Calculated properties

NbWN2Br2 [Cm]
functional: PBE+D3(BJ)
calculated band gap: 0.0 eV

zirconium germanate [R-3m, #166]
functional: DFT-PBEsol
formation energy: -2.5 eV per atom

GaIn2Sb3 [Imm2, #44]
functional: DFT-PBE
volume: 34 Å³ per atom

Bi2Fe2Sr [I4/mmm, #139]
functional: DFT-PBE
density of states within about 0.2 eV of the Fermi level: 0.502 states/eV per atom
spin polarisation near the Fermi level: 5.19 %
largest spin moment on one atom: 2.471 μB

C5Hf3Nb2 [R-3m, #166], at a pressure of 2.5 GPa
functional: PET-OMAD-S (machine-learned potential)
volume: 12 Å³ per atom

GeIn2O7Si [Pm, #6]
functional: HSE06@PBE
calculated band gap: 3.3 eV

AlInO3 [R32, #155], (0001) biaxial strain, ε = +0.5%
functional: DFT-PBEsol
energy relative to the unstrained cell: 0.673 meV/atom
mean in-plane stress, positive in tension: 2.155 GPa

BaCaO6Pb2 [P4/mmm, #123]
functional: MACE-MPA-0 (machine-learned potential)
volume: 16 Å³ per atom

Ga7N2P5 [R3m, #160]
functional: PET-OMat-S (machine-learned potential)
remark: without LO-TO splitting
highest zone-center phonon: 582 cm⁻¹

AlBP2 [R3m, #160]
functional: DFT-PBE
remark: without LO-TO splitting
highest zone-center phonon: 697 cm⁻¹

Ge4NiRu [R-3m, #166]
functional: MACE-MPA-0 (machine-learned potential)
formation energy: -0.1 eV per atom

C5Nb3Ta2 [R-3m, #166]
functional: DFT (LDA)
density of states within about 0.2 eV of the Fermi level: 0.357 states/eV per atom